At the r2SCAN with HSE06 band edges level, Al6C3N2 in R-3m (remark: With the donors and the acceptors in one growth, its two limits cross, so at every Fermi level some native defect's formation energy is below zero, and by these energies the crystal would disorder or decompose in that growth) shows a p type limit above valence band of 0.95 eV and a n type limit below conduction band of 0.01 eV.
According to r2SCAN with HSE06 band edges, BaLa2O4 in Fd-3m has a p type limit above valence band of 1.13 eV and a n type limit below conduction band of 0.47 eV.
At the r2SCAN with HSE06 band edges level, Ba4Nb2TeO12 in R3m shows a p type limit above valence band of 1.86 eV.
According to r2SCAN with HSE06 band edges, Fr2ZrW3O12 in C2 (remark: only lower bounds) has a p type limit above valence band of 2.59 eV and a n type limit below conduction band of 0.17 eV.
At the r2SCAN with HSE06 band edges level, AgAlGe2O6 in C2/c (remark: only lower bounds) shows a p type limit above valence band of 0.69 eV.